First-principles data

r2SCAN+rVV10//rev-vdW-DF2 gives the elementary step Ir(acac)3* → Ir(acac)2* + acac* on Ir(111) with 3.7 NH nm⁻² preadsorbed (1.61 nm² cell, acac: acetylacetonate) (remark: the same calculation in rev-vdW-DF2 missed its lab check on clean surfaces' barriers; the layer has a lower arrangement that the search missed; the search may have missed a lower arrangement of the layer) an activation barrier from the adsorbed reactant of 1.66 eV.